Cd₅STe₄ in Imm2 was studied in GGA-PBEsol, where its density ρ equals 5.715 g/cm³, its average nearest-neighbor distance equals 2.698 Å, its unit cell dimension a equals 4.503 Å, its unit cell dimension b equals 22.54 Å, its lattice constant c equals 6.324 Å and its mean separation ⟨d⟩ between cadmium and its 4 closest neighbors equals 2.757 Å.
Within GGA-PBE, MgZnSi2O6 in R3 is found to have a density ρ of 4.429 g/cm³, an average nearest-neighbor distance of 1.849 Å, a unit cell dimension a of 4.935 Å, a lattice constant c of 12.90 Å, a mean separation ⟨d⟩ between zinc and its 3 closest neighbors of 1.928 Å and a mean separation ⟨d⟩ between magnesium and its 3 closest neighbors of 1.990 Å.
Ta₃Na₄SbO₁₂ in P1̄ was studied in GGA-PBE, where its density ρ equals 6.540 g/cm³, its average nearest-neighbor distance equals 2.080 Å, its unit cell dimension a equals 5.513 Å, its unit cell dimension b equals 5.572 Å, its lattice constant c equals 7.839 Å and its mean separation ⟨d⟩ between tantalum and its 6 closest neighbors equals 1.996 Å.
Within GGA-PBEsol, Zn₂SeS in P4̄m2 is found to have a density ρ of 4.830 g/cm³, an average nearest-neighbor distance of 2.360 Å, a mean separation ⟨d⟩ between selenium and its 4 closest neighbors of 2.424 Å and a mean separation ⟨d⟩ between sulfur and its 4 closest neighbors of 2.339 Å.